Simulation summary

Task: estimate the r2SCAN+rVV10 with HSE06 band edges result for a Va(Cl) center in InSb2S4Cl (C2/m) (remark: further charges may be stable).
Answer: emission linewidth at 300 K for hole capture by the -1 charge state 0.54 eV

Q: What does DFT-r2SCAN give for PtPd2Fe3(131) (Cmmm) (PtPd2Fe3 termination above PtPd2Fe3)?
A: The electron work function is 4.73 eV.

Q: What does DFT-r2SCAN give for the Hg–Mg exchange defect in HgMg2S3 (Fdd2) (charge: 0)?
A: The swap energy ΔE_swap for two nearby atoms is 0.02 eV.

Task: estimate the DFT-r2SCAN result for a disordered solid solution of Y2Sc2Ir7Ge6 (Im-3m).
Answer: mean Y–Ir NN distance 2.95 Å, mean Y–Ge NN distance 2.98 Å, mean Sc–Ir NN distance 2.89 Å and mean Sc–Ge NN distance 2.95 Å

Q: What does r2SCAN with HSE06 band edges give for an Al(Si) center in ordered Ge0.25Si0.75O2 (P3221) (site 6c at 0.23 0.5 0.68) (remark: further charges may be stable)?
A: The number of unpaired electrons in the 0 charge state is 1 and the number of unpaired electrons in the -1 charge state is 0.00.

Q: What does r2SCAN with HSE06 band edges give for Al on Zr's site in HfZrO4 (Cmmm)?
A: The PL FWHM (300 K, electron capture, initial charge 0) is 0.72 eV.

Task: estimate the r2SCAN with HSE06 band edges result for a Zr(Dy) center in DyRbO2 (R-3m) (remark: further charges may be stable).
Answer: zero-phonon energy for hole capture at a centre of charge 0 4.54 eV, lattice reorganization energy λ (h⁺ capture, initial q = 0) 0.95 eV, mean phonon energy ħω for hole capture at q = 0 59 meV, Huang–Rhys factor S (lower bound, hole capture, q = 0) 16.2, classical barrier height E_b for nonradiative h⁺ capture at q = 0 3.42 eV and peak photon energy emitted if hole capture by the 0 charge state is radiative 3.60 eV

Q: What does DFT-r2SCAN give for CuBSeS(010) (Cc) (Se termination above Cu, from the bulk band edges)?
A: The electron affinity is 3.37 eV.

Task: estimate the DFT-r2SCAN result for manganese metal(110) (P4132) (half a plane of Mn termination above Mn).
Answer: E_surf 1.84 J m-2

Q: What does DFT-HSE06 give for the (100) surface of ZnBe3Te4 (P-43m) (ending in half a plane of Be over 2 Te, from the bulk band edges)?
A: The ionization energy is 5.45 eV.

Task: estimate the r2SCAN with HSE06 band edges result for a Va(N) center in lithium aluminum nitride (Ia-3) (site 8a at 0 0 0, in the growth that favours it most).
Answer: defect formation energy of the +3 charge state for E_F at the valence band edge -2.43 eV, defect formation energy of the +2 charge state for E_F at the valence band edge -2.11 eV, defect formation energy of the +1 charge state for E_F at the valence band edge -0.99 eV, defect formation energy of the 0 charge state for E_F at the valence band edge 3.05 eV and defect formation energy of the -1 charge state for E_F at the valence band edge 7.58 eV

Task: estimate the r2SCAN+rVV10 with HSE06 band edges result for Br vacancy in LiSn2BrCl4 (C2/m) (remark: By its imaginary polar vibration the perfect crystal would distort at 0 K, and these numbers are for the undistorted form).
Answer: zero-phonon energy for hole capture at a centre of charge -1 2.07 eV, lattice reorganization energy λ (h⁺ capture, initial q = -1) 0.74 eV, mean phonon energy ħω for hole capture at q = -1 17 meV, Huang–Rhys factor S (lower bound, hole capture, q = -1) 43.0, classical barrier height E_b for nonradiative h⁺ capture at q = -1 0.60 eV and peak photon energy emitted if hole capture by the -1 charge state is radiative 1.33 eV